Simulation summary

According to HSE06, Ag₂CdSiS₃Te (space group Cm, No. 8) has a calculated band gap of 1.56 eV.
At the r²SCAN+rVV10 level, ordered TiS₀.₇₅Se₀.₂₅Te (space group P3m1, No. 156) (remark: doubtful) shows a density of states within about 0.4 eV of the Fermi level of 0.626 states/eV per atom.
According to SOGGA, Hf4Ag3PdCu4 (space group Cmmm) (remark: doubtful: it includes the strain energy of another functional's geometry) has a formation energy of -0.18 eV per atom.
At the WC level, barium yttrium niobium oxide (Ba₂YNbO₆) (space group Fm3̄m, No. 225) (under uniaxial strain of +1% in the [111] direction) (remark: doubtful) shows a mean electron effective mass of 0.67 electron masses.